{"compound": "Si(100)-(2×1) with F-saturated dimers (1 F on each dimer Si)", "system": "one impact of a neutral 35 eV Ar atom, perpendicular impact 0.1 Å from the topmost atom (F), trajectory 0.11 Å from F at +1.5 Å relative to the top and 0.60 Å from Si at the top, substrate T = 0 K", "method": "PBEsol on r2SCAN geometries", "remark": "not checked against measurements; a longer run might end differently; one trajectory, not a mean", "energy of the relaxed post-impact slab and all outgoing species at rest, relative to the initial slab plus the isolated projectile [eV]": 2.94}